an O vacancy in amorphous In-Ga-Zn oxide (In:Ga:Zn = 4:2:3), 168-atom sample no. 1 by HSE06 + transition-state theory with r2SCAN prefactors (remark: a learned potential made the glass; not checked against measurements) → log10 of the defect's diffusivity in cm²/s (charge +2, at 100 °C) -21.5, log10 of the defect's diffusivity in cm²/s (charge +2, at 200 °C) -16.9, log10 of the defect's diffusivity in cm²/s (charge +2, at 300 °C) -14.0, log10 of the defect's diffusivity in cm²/s (charge +2, at 400 °C) -12.0
oxygen vacancy (V_O) in amorphous indium gallium oxide with In:Ga = 1:2, structure 7, 180 atoms per cell by DD-PBE0 + transition-state theory with r2SCAN prefactors (remark: a learned potential made the glass; not checked against measurements) → log10 of the defect's diffusivity in cm²/s (at 100 °C, Fermi level at the conduction band minimum, with trapping at charge 0) -33.3, log10 of the defect's diffusivity in cm²/s (at 200 °C, Fermi level at the conduction band minimum, with trapping at charge 0) -26.2, log10 of the defect's diffusivity in cm²/s (at 300 °C, Fermi level at the conduction band minimum, with trapping at charge 0) -21.6, log10 of the defect's diffusivity in cm²/s (at 400 °C, Fermi level at the conduction band minimum, with trapping at charge 0) -18.3
an O vacancy in amorphous Ga2O3, 180-atom sample no. 6 by r2SCAN + transition-state theory (remark: a learned potential made the glass; not checked against measurements; corrected for the glass's own relaxation) → log10 of the defect's diffusivity in cm²/s (charge +2, at 100 °C) -26.3, log10 of the defect's diffusivity in cm²/s (charge +2, at 200 °C) -21.0, log10 of the defect's diffusivity in cm²/s (charge +2, at 300 °C) -17.5, log10 of the defect's diffusivity in cm²/s (charge +2, at 400 °C) -15.1
a-In-Ga-Zn-O (In:Ga:Zn = 1:3:6) containing an H_i defect, structure 2, 154 atoms per cell by HISS + transition-state theory with r2SCAN prefactors (remark: a learned potential made the glass; the activation energy is too high, to judge by measurements) → log10 of the defect's diffusivity in cm²/s (at 100 °C, Fermi level at the conduction band minimum, with trapping at charge -1) -18.3, log10 of the defect's diffusivity in cm²/s (at 200 °C, Fermi level at the conduction band minimum, with trapping at charge -1) -14.6, log10 of the defect's diffusivity in cm²/s (at 300 °C, Fermi level at the conduction band minimum, with trapping at charge -1) -12.2, log10 of the defect's diffusivity in cm²/s (at 400 °C, Fermi level at the conduction band minimum, with trapping at charge -1) -10.5
a-In-Ga-Zn-O (In:Ga:Zn = 1:4:1) containing an H_i defect, structure 2, 174 atoms per cell by r2SCAN + transition-state theory (remark: a learned potential made the glass; the activation energy is too high, to judge by measurements) → log10 of the defect's diffusivity in cm²/s (at 100 °C, Fermi level at the conduction band minimum, with trapping at charge -1) -18.7, log10 of the defect's diffusivity in cm²/s (at 200 °C, Fermi level at the conduction band minimum, with trapping at charge -1) -15.1, log10 of the defect's diffusivity in cm²/s (at 300 °C, Fermi level at the conduction band minimum, with trapping at charge -1) -12.8, log10 of the defect's diffusivity in cm²/s (at 400 °C, Fermi level at the conduction band minimum, with trapping at charge -1) -11.1
an O vacancy in amorphous In-Ga-Zn oxide (In:Ga:Zn = 3:2:1), 174-atom sample no. 2 by HSE06 (relaxed in HSE06) + transition-state theory with r2SCAN prefactors (remark: a learned potential made the glass; not checked against measurements; the highest saddle's energy is only estimated; corrected for the glass's own relaxation) → log10 of the defect's diffusivity in cm²/s (at 100 °C, Fermi level at the conduction band minimum, with trapping at charge 0) -21.6, log10 of the defect's diffusivity in cm²/s (at 200 °C, Fermi level at the conduction band minimum, with trapping at charge 0) -17.0, log10 of the defect's diffusivity in cm²/s (at 300 °C, Fermi level at the conduction band minimum, with trapping at charge 0) -14.0, log10 of the defect's diffusivity in cm²/s (at 400 °C, Fermi level at the conduction band minimum, with trapping at charge 0) -11.9
oxygen vacancy (V_O) in amorphous indium zinc oxide with In:Zn = 5:1, sample mean by DD-PBE0 + transition-state theory with r2SCAN prefactors (remark: a learned potential made the glass; not checked against measurements) → log10 of the defect's diffusivity in cm²/s (at 100 °C, Fermi level at the conduction band minimum, with trapping at charge 0) -17.1, log10 of the defect's diffusivity in cm²/s (at 200 °C, Fermi level at the conduction band minimum, with trapping at charge 0) -13.8, log10 of the defect's diffusivity in cm²/s (at 300 °C, Fermi level at the conduction band minimum, with trapping at charge 0) -11.6, log10 of the defect's diffusivity in cm²/s (at 400 °C, Fermi level at the conduction band minimum, with trapping at charge 0) -10.2
interstitial H in amorphous InGaZnO4, 168-atom sample no. 2 by HISS + transition-state theory with r2SCAN prefactors (remark: a learned potential made the glass; the activation energy is too high, to judge by measurements) → log10 of the defect's diffusivity in cm²/s (charge +1, at 100 °C) -17.2, log10 of the defect's diffusivity in cm²/s (charge +1, at 200 °C) -13.8, log10 of the defect's diffusivity in cm²/s (charge +1, at 300 °C) -11.7, log10 of the defect's diffusivity in cm²/s (charge +1, at 400 °C) -10.3